At the HSE06 hybrid DFT level, GeSiC in P3m1 (under uniaxial strain of -1% in the [0001] direction) shows a calculated band gap of 0.0 eV.
At the PBEsol+DMFT level, TaVPt2 in Fmmm shows a calculated band gap of 0.0 eV.